DFT results

* Lu2ZnS4 (lutetium zinc sulfide) in Fd-3m, on the lattice of Lu2CdS4: PBE compression modulus 49 GPa
* ScInN2 in P2/m: PBEsol ΔE_f -0.94 eV atom⁻¹
* zinc-blende beryllium sulfide: PBE+D3(BJ) theoretical direct band gap 5.659 eV
* ordered InP0.75Sb0.25 in R3m: PET-OMAD-S (machine-learned potential) Hill-averaged shear modulus G_H 22.45 GPa, Hill-averaged Young's modulus 59.39 GPa, C11 91.35 GPa, C12 39.78 GPa, C13 33.34 GPa, C33 107.5 GPa
* LaYAl2O6 (lanthanum yttrium aluminum oxide) in P4/mmm, +1.5% biaxial strain in the (001) plane: PW91 E_strained − E_unstrained 5.174 meV atom⁻¹, mean biaxial stress (tension positive) 5.382 GPa
* KLaCr2O6 (potassium lanthanum chromium oxide) in P4/mmm: PBE (remark: without LO-TO splitting) highest-frequency Γ mode without LO–TO splitting 535 cm-1
* ordered Sn0.25Si0.75O2 in R3m: LDA (remark: doubtful) theoretical electronic band gap 3.23 eV
* cuprostibite (dicopper antimonide): WC DOS within ~0.2 eV of E_F 0.319 states/eV per atom
* Cd2SeTe in P-4m2, -2.4% biaxial strain in the (001) plane, other dimensions held: PET-OMAD-S+D3(BJ) (machine-learned potential) E_strained − E_unstrained 12.25 meV atom⁻¹, mean biaxial stress (tension positive) -2.868 GPa
* HgCdSTe in P3m1: MACE-MPA-0 (machine-learned potential) Hill-averaged shear modulus G_H 13.26 GPa, Hill-averaged Young's modulus 35.72 GPa, C11 56.65 GPa, C12 31.38 GPa, C13 27.05 GPa, C33 65.53 GPa
* tetragonal WO3 in P4/ncc, +1.5% uniaxial strain along [110]: PBEsol E_strained − E_unstrained 1.424 meV atom⁻¹, uniaxial normal stress (compression negative) 3.081 GPa
* Li2NbBiSe6 (lithium niobium bismuth selenide) in R-3: PBEsol ΔE_f -0.50 eV atom⁻¹